At the DD-RSH-CAM level, the point defect Zr_Sc in cubic O6 Sc3 Y1 (Ia3̄, No. 206) shows a transition level (+1/-1) above Ev of 6.10 eV and a transition level (+1/-1) below Ec of 0.97 eV.
At the DFT (r2SCAN) level, the (111) surface of delta-NiIn (Pm-3m) (ending in half a plane of Ni over In) shows a vertical relaxation of surface nickel (negative towards the centre of the slab) of -0.44 Å.
According to r2SCAN with HSE06 band edges, the point defect Gd_Al in orthorhombic aluminum oxide (Al₂O₃) (Pna2₁, No. 33) (Wyckoff site 4a, x = 0.17, y = 0.03, z = 0) has a number of unpaired electrons outside 4f shells in charge state +1 of 1 and a number of unpaired electrons outside 4f shells in charge state 0 of 0.00.
At the r2SCAN+rVV10 with HSE06 band edges level, the point defect N_S in monoclinic S3 Se1 Sr4 (C2/m, No. 12) (4i site at (0.25, 0, 0.75)) (remark: further charges may be stable) shows an emission bandwidth at room temperature for electron capture by a center of charge 0 of 0.45 eV.
According to hybrid DFT (HSE06), a nearest-neighbor v_O–B_Si pair in orthorhombic disilicon dinitride oxide (Si₂N₂O) (Cmc2₁, No. 36) (remark: the host may rearrange around B_Si–v_O(-3); B_Si–v_O(-3) may not be converged; at or just beyond a band edge in HSE06) has a transition level (-1/-3) above Ev of 6.94 eV and a transition level (-1/-3) below Ec of -0.33 eV.
According to r2SCAN+rVV10, the (103) surface of CuInGa4Se8 (P-42m) (ending in Se over Se and Ga, from the bulk band edges) has an ionisation energy of 5.54 eV.
At the DFT (r2SCAN) level, an isolated Mo solute atom in D024 ZrPd₃ (remark: it replaces Zr) shows a solution energy at the solubility limit of 0.84 eV, a misfit volume ΔV of -3.1 Å³ per solute atom and a magnetic moment m of the solute of 1.7 μB.
According to r2SCAN+U+rVV10, orthorhombic Mn1 Mo1 O6 Te1 (P2₁2₁2, No. 18) has a shortest Mo–O bond length of 1.71 Å, a shortest Te–O bond length of 1.90 Å and a shortest Mn–O bond length of 2.12 Å.
At the DFT (r2SCAN) level, migration of the S vacancy in barium sulphide (BaS) (rock-salt, q = +2) (remark: not checked against measurements) shows a single-hop diffusion barrier at the shortest hop distance of 4.54 Å of 1.52 eV.
At the DFT (r2SCAN) level, the (101̄0) surface of trigonal lanthanum dioxymonocyanamide (La₂O₂(CN₂)) (P3̄m1, No. 164) (a half-occupied layer of CN₂ termination above LaO) shows a vertical relaxation of surface carbon (negative towards the centre of the slab) of -0.28 Å.
According to r2SCAN+rVV10, the (011) surface of BaCu2SnSe4 (Ama2) (ending in Se over Ba2Se2, from the bulk band edges) has an electron affinity (EA) of 3.46 eV.
According to DFT (r2SCAN), the (101) surface of orthorhombic Ge1 Mn1 Y1 (Pnma, No. 62) (YGe termination above Y) has a tensile surface stress τ averaged over in-plane directions of 1.1 N/m.
According to r2SCAN with HSE06 band edges, the point defect Fe_Zn in 2H-zinc sulphide has an emission bandwidth at room temperature for electron capture by a center of charge +1 of 0.29 eV.
At the DFT (r2SCAN) level, the (010) surface of monoclinic Ca1 Cu2 Sn2 (C2/m, No. 12) (Ca1 Cu2 Sn2 termination above Ca1 Cu2 Sn2) shows a tensile surface stress τ averaged over in-plane directions of 0.7 N/m.
According to hybrid DFT (HSE06), B on Si's site next to a vacancy of Si in diamond cubic Si (Fd-3m) has an Eb (Fermi level at the valence band maximum, energy released on pairing) of 0.86 eV, an Eb (Fermi level in the middle of the gap, energy released on pairing) of 0.29 eV and an Eb (neutral pair from neutral constituents, energy released on pairing) of 0.86 eV.
At the hybrid DFT (HSE06) level, the point defect S_F in titanite-type CaAlSiO₄F (remark: further charges may be stable) shows a transition level (+3/+1) above Ev of 1.80 eV, a transition level (+3/+1) below Ec of 5.47 eV, a donor level (+1/0) above Ev of 2.78 eV, a donor level (+1/0) below Ec of 4.49 eV, an acceptor level (0/-1) above Ev of 2.81 eV and an acceptor level (0/-1) below Ec of 4.46 eV.
According to DFT (r2SCAN), the (111) surface of YbPtSb (F-43m) (ending in Yb over Pt) has a work function of 2.31 eV.
At the DFT (r2SCAN) level, the (010) surface of wurtzite-derived Mg₂SbN₃ (Mg₂SbN₃ termination above Mg₂SbN₃, from the bulk band edges) shows an electron affinity (EA) of 3.45 eV.
At the hybrid DFT (HSE06) level, the (011̄2) surface of rhombohedral gadolinium oxyfluoride (OF termination above Gd, from the bulk band edges) shows an ionisation energy of 7.32 eV.
According to DFT (r2SCAN), cubic Ba1 Gd2 O4 (Fd3̄m, No. 227) has a formation energy of -3.45 eV/atom.
According to r2SCAN+rVV10 with HSE06 band edges, Sm on Pt's site in Rb2Pt3S4 (Fmmm) (site 8e at 0.25 0.25 0, in the growth that favours it most) has a formation energy E_f of the defect with charge +1 for a Fermi level at the top of the valence band of 1.09 eV and a formation energy E_f of the defect with charge 0 for a Fermi level at the top of the valence band of 2.64 eV.
At the DD-RSH-CAM level, the point defect La_Sr in monoclinic O6 Rh1 Sb1 Sr2 (P2₁/c, No. 14) shows a donor level (+1/0) above Ev of 2.89 eV and a donor level (+1/0) below Ec of 0.10 eV.
At the DFT (r2SCAN) level, monoclinic Au3 P7 Sn1 (P2₁/m, No. 11) shows an average volume per atom of 19.4 Å^3/atom.
At the DFT (r2SCAN) level, Sr2GaSbO6 (Fm-3m) shows a shortest Ga–O bond length of 1.97 Å, a shortest Sb–O bond length of 1.97 Å and a shortest Sr–O bond length of 2.78 Å.
According to DD-RSH-CAM, F on O's site in Au2(Se2O5)(SeO3)2 (C2/c) (site 8f at 0.13 0.05 0.75) (remark: further charges may be stable) has a donor level (+1/0) above Ev of 2.58 eV and a donor level (+1/0) below Ec of 1.64 eV.
At the hybrid DFT (HSE06) level, the (101) surface of tetragonal Cu1 F1 S1 Sr1 (P4/nmm, No. 129) (Sr termination above CuF, from the bulk band edges) shows an ionisation energy of 3.01 eV.
At the r2SCAN+rVV10 with HSE06 band edges level, the point defect C_Sb in monoclinic Rb1 Sb2 (C2/m, No. 12) (4i site, fractional coordinates 0.1, 0, 0.61, growth regime where this defect forms most readily) shows a defect formation energy with EF halfway between the VBM and CBM of 3.53 eV.
At the DFT (r2SCAN) level, Pt diffusing interstitially in cubic silicon carbide (SiC) (F4̄3m, No. 216) (3C, q = +2) shows an Em (3D) of 2.33 eV.
At the DFT (r2SCAN) level, the (111̄) surface of monoclinic silver orthovanadate (a half-occupied layer of Ag termination above O) shows a tensile surface stress τ averaged over in-plane directions of 1.0 N/m.
At the hybrid DFT (HSE06) level, Al on Zn's site next to Sn on Ga's site in InGaZnO4 (P2/m) (an ordered alloy) shows an Eb (Fermi level at the valence band maximum, energy released on pairing) of -0.34 eV, an Eb (Fermi level in the middle of the gap, energy released on pairing) of -0.34 eV, an Eb (Fermi level at the conduction band minimum, energy released on pairing) of -0.34 eV and an Eb (neutral pair from neutral constituents, energy released on pairing) of -0.34 eV.
At the DFT (r2SCAN) level, the (010) surface of 6-manganese tetraphosphide (P1̄, No. 2) (MnP₄ termination above MnP₂) shows a calculated surface band gap of 0.00 eV.
According to r2SCAN+rVV10, a self-trapped hole in CuGaTeSe (Cc) (remark: no self-trapped carrier was found) has a trapping energy of 0.00 eV.